Calculated properties

[PBEsol] MnCoPtNi, (110) film, about 8 Å thick (on the ordered crystal's own axes): calculated E_gap = 0.00 eV
[PET-MAD-S 1.6+D3(BJ) (machine-learned potential)] rhombohedral Sb2SeTe2 in #160, two-dimensional structure, 2L: cleavage energy Ecl = 0.39 J/m2